Simulation summary

tetragonal NiTi2 [I4/mmm] was studied in r2SCAN meta-GGA, where its nearest neighbours (Ti–Ni) equals 2.61 Å.
tetragonal CuLaP2 [P4/nmm] was studied in r2SCAN meta-GGA, where its unscreened plasma energy of free electrons equals 4.89 eV, its least unscreened plasma energy over polarisations equals 0.91 eV, its lowest plasmon equals 15.40 eV, its sunlight absorbed by an opaque piece equals 49 %, its daylight through a 10 nm film equals 39 % and its width of hyperbolic range equals 1.12 eV.
Within r2SCAN meta-GGA, monoclinic LaS2H2Br [P21/m] is found to have an elastic constant (C44) of 23.2 GPa, an elastic constant (C55) of 12.9 GPa, an elastic constant (C66) of 22.0 GPa, an elastic constant (C15) of 0.1 GPa, an elastic constant (C25) of 1.8 GPa and an elastic constant (C35) of -1.1 GPa.
cubic Ti4Cu3O12 [Im-3] was studied in r2SCAN meta-GGA, where its states at the Fermi level equals 0.24 per eV per atom.
Within r2SCAN meta-GGA, orthorhombic Ga8Ir3Yb3 [Immm] is found to have a mean Bader charge (Yb) of 1.45 e, a mean Bader charge (Ir) of -1.21 e and a mean Bader charge (Ga) of -0.09 e.
Within HSE06 hybrid DFT, Cs3Tb3PuS8 [R-3m] (remark: 4f levels left out) is found to have a calculated band gap of 1.95 eV.
Within HSE06 hybrid DFT, monoclinic Rb4O4Cl [P2/m] is found to have a calculated band gap of 1.78 eV.
orthorhombic CuNiZrSc [Amm2] was studied in r2SCAN meta-GGA, where its calculated band gap equals 0.00 eV.